Calculations on a tin-on-lanthanum substitution in hexagonal La2O3 (total magnetic moment 0 μB for q = +1 and 1 μB for q = 0, metastable configuration at q = +1) with DD-r²SCAN (remark: one charge is never the lowest (negative U); the host also self-traps holes; such values missed their lab check) yield an emission FWHM at 0 K for hole capture in charge state 0 of 0.49 eV.

With rev-vdW-DF2, we obtain for W in place of one Ti atom 1.8 Å below the Si-terminated C54-TiSi2(111) surface (axes a < b < c) (remark: the clean surface is partly reconstructed) a shortest d(W–Ti) of 3.18 Å.

Calculations on the etch reaction PdCl2(s) + 2 H2(g) → PdH2(g) + 2 HCl(g) of PdCl2 (bulk) (space group Pnnm) with RPBE//r²SCAN+rVV10 (remark: only r2SCAN+rVV10 has a lab check's verdict) yield an overall reaction energy, normalised to the number of atoms removed of 1.67 eV.

Calculations on SiMe3(OH) adsorbed on bare monoclinic ZrO2(-111) (molecular adsorption, coverage 0.75 nm⁻²) with r²SCAN+rVV10 (remark: at best metastable, as a reacted form is lower in r2SCAN+rVV10) yield a shortest O_ads–Zr_surf bond distance of 2.23 Å, a shortest H-bond length, O-H···O, measured from the adsorbate's H to the acceptor O of 1.43 Å, a largest O-H bond length change, adsorbed minus free molecule of 0.112 Å, a largest Si-O bond length change, adsorbed minus free molecule of 0.019 Å and a largest Si-C bond length change, adsorbed minus free molecule of 0.013 Å.

With harmonic transition-state theory on RPBE//rev-vdW-DF2, we obtain for the decomposition of AlH(CH3)2* to Al(CH3)2* + H* over aluminum-terminated Al3Ta(110) with preadsorbed chlorine (8.6 atoms/nm²) (in-plane cell area 1.4 nm²) (remark: the surface itself rearranges; the layer rearranges into a lower form than its reference; the layer has a lower arrangement that the search missed; counts from the reactant's rearranged layer; may include a further rebuilding of the surface; the barrier may be too low, as DFT didn't follow the whole path; the reactant is unbound in this method, so this means little) a log10 of the forward rate coefficient in s⁻¹ at 200 °C of 12.5, a log10 of the forward rate coefficient in s⁻¹ at 300 °C of 12.7 and a log10 of the forward rate coefficient in s⁻¹ at 400 °C of 12.8.

Calculations on the reaction H2* → 2 H* on Ru/Si-terminated CsCl-type RuSi(110) precovered with 6.2 P per nm² (in-plane cell area 0.97 nm²) with r²SCAN+rVV10//rev-vdW-DF2 (remark: the same calculation in rev-vdW-DF2 missed its lab check on clean surfaces' barriers; it binds differently on the clean surface) yield a change in apparent activation energy relative to the clean surface, both measured from the gas phase of 0.98 eV.

Calculations on Fe_3 on single-layer WS2 (lowest-energy isomer identified, without surface reaction) with DFT-PBEsol (remark: the same calculation in r2SCAN+rVV10 missed its lab check; rests on an intact structure that is metastable against reacting with the surface; the flat form isn't level) yield a −E_form per atom of the adsorbed cluster, relative to isolated adatoms (positive = stable) of 0.57 eV, an E_detach (one atom to an isolated adatom) of 1.07 eV, an energy per atom relative to the bulk metal of 2.51 eV and a cohesive energy per atom of the adsorbed cluster, including its bonding to the surface, vs. free atoms (positive = bound) of 3.14 eV.

Calculations on an O atom (bonded to 4 Zn; 3.01 Å from the defect) at an O vacancy with one H 2.3 Å away (charge -1; as H on metal; the missing O was bonded to 1 Ga and 3 Zn; the metals nearest to the vacant site are Ga at 1.5 Å, Zn at 1.7 Å, Zn at 1.7 Å, Zn at 2.6 Å and In at 3.4 Å) in amorphous indium gallium zinc oxide with an atomic ratio of In:Ga:Zn = 1:3:6 with DFT-r2SCAN (remark: not checked against measurements; a learned potential made the glass; metals trap two of the electrons, and in HSE06 such forms are almost never as stable as charge +1; without the cell's charged background, about 0.2 eV higher per unit of positive charge; with the core hole its sign may differ) yield an O 1s XPS binding energy shift (initial-state approximation) referenced to the mean of all O sites in the defect-free film of -0.12 eV and an O 1s binding energy shift without final-state effects, relative to the same atom in the absence of the defect of 0.25 eV.

Calculations on carbon substituting for hafnium near the interface of amorphous HfO2 on amorphous SiO2 (0.1 Å from interface 2 in a-SiO2, coordinated by 7 O) with DFT-HSE06 (remark: one site in one model) yield a net spin polarization N↑ − N↓ in charge state -1 of 1 Bohr magnetons, a d_min of the C atom (bond to O, q = -1) of 1.251 Å, an IAO charge of the C atom, charge state -1 of 0.78 e and a Hirshfeld spin moment of the Hf atom carrying the most spin, charge state -1 of 0.26 Bohr magnetons.

With LAK on r²SCAN geometries, we obtain for an O atom (bonded to 1 In and 2 Ga; to 2 In and 2 Ga without the defect; 3.28 Å from the defect) at an O vacancy (charge +2; the missing O was bonded to 2 In and 1 Ga; nearest metals Ga at 2.0 Å, In at 2.5 Å, In at 3.0 Å, In at 3.2 Å and Ga at 3.4 Å) in amorphous oxide of In and Ga in the atomic ratio 3:1 (remark: such values missed their lab check; a learned potential made the glass; includes a lasting rearrangement of the glass) a C_Q(¹⁷O) of 2.19 MHz.

With DFT-PBEsol, we obtain for an individual Bi atom on the (0001) surface of Hf a dTS(ad–Hf), shortest, lowest-barrier hop of 2.91 Å, a height above the topmost atom of the clean surface at the saddle point of the lowest-barrier hop of 2.28 Å and an unsigned Hirshfeld spin moment of the adatom in the transition state for the easiest hop of 0.00 Bohr magnetons.

Calculations on a tungsten-on-aluminum substitution in corundum (Al2O3) (total spin moment of 1 μB in the +2 charge state and 2 μB in the +1 charge state) with HISS (remark: a lower state was found; such values missed their lab check) yield a lattice relaxation energy in charge state +2, starting from the relaxed structure of charge state +1 of 1.25 eV, a S (q = +2, from the q = +1 geometry) of 15, an accepting-mode phonon energy ħΩ for charge state +2, along the +2/+1 configuration coordinate of 78 meV, a lattice relaxation energy in charge state +1, starting from the relaxed structure of charge state +2 of 1.29 eV, a S (q = +1, from the q = +2 geometry) of 15 and an accepting-mode phonon energy ħΩ for charge state +1, along the +2/+1 configuration coordinate of 76 meV.